According to r2SCAN, LaSc2 (C2/m) has a net magnetization of 0.00 μB per atom.

According to r2SCAN, PdPtScZn (I-4m2) has a cell volume per atom of 15.6 Å³/atom.